formula	case	method	remark	result
atomic I adsorbed on Ru(0001) precovered with 9.8 CO per nm²	1.02 nm² cell	rev-vdW-DF2	-	q$_{Bader}$(ads) 0.04 e; work function change upon adsorption, ΔΦ -0.38 eV; highest adsorbate normal-mode frequency (harmonic approximation) 138 cm-1
W(NtBu)2(NMe2)2 adsorbed on hydroxylated β-Ga2O3(010), with 5.8 terminal OH and 5.8 bridging OH per nm²	coverage 0.49 per nm², intact	r2SCAN+rVV10	at best metastable, as a reacted form is lower in r2SCAN+rVV10	total Bader charge summed over the adsorbate atoms, net of nuclear charge 0.12 e; adsorbate-induced shift of the vacuum level -0.40 eV
MoBr$_{4}$ on CH$_{3}$/Mo(110) at a precoverage of 7.1 CH$_{3}$/nm²	1.12 nm² cell	rev-vdW-DF2	-	q$_{Bader}$(ads) -1.02 e; work function change upon adsorption, ΔΦ 1.33 eV; highest adsorbate normal-mode frequency (harmonic approximation) 253 cm-1
SiH$_{3}$ on Ni-terminated δ-Ni$_{2}$Si(100) (b < a < c setting) with 13.4 Si nm⁻² preadsorbed	1.05 nm² cell	rev-vdW-DF2	the surface itself rearranges	q$_{Bader}$(ads) 0.08 e; work function change upon adsorption, ΔΦ -0.21 eV; highest adsorbate normal-mode frequency (harmonic approximation) 2152 cm-1